Formula & Space group & Method & Mean distance from the Y site to its 18 nearest neighbours [Å] \\
\hline
monoclinic YNi$_{3}$ZnAl & P2/m & DFT (r2SCAN) & 3.103 \\